{"formula": "Bi₄VTe₇", "sg": "No. 164", "xc": "HSE06", "computed Eg (direct) [eV]": 1.00}
{"formula": "HoNiGa4", "sg": "Cmcm", "xc": "r2SCAN", "perceptual lightness L*": 82, "CIELAB a*": 1, "b* value": 0.00, "chroma C*": 1}
{"formula": "Fe₂MnGa", "sg": "No. 71", "xc": "r2SCAN", "absorptive part of the interband relative permittivity at 0.5 eV": 56, "absorptive part of the interband relative permittivity at 0.75 eV": 42, "absorptive part of the interband relative permittivity at 1 eV": 23, "absorptive part of the interband relative permittivity at 1.25 eV": 22, "absorptive part of the interband relative permittivity at 1.5 eV": 18, "absorptive part of the interband relative permittivity at 2 eV": 14}
{"formula": "Na₂V₃O₅(PO₄)₂", "sg": "No. 56", "xc": "r²SCAN+U shifted to the HSE06 gap", "refractive index na at 589 nm": 2.30, "index of refraction for b-polarized light (589 nm)": 1.92, "c-axis refractive index at 589 nm": 2.02}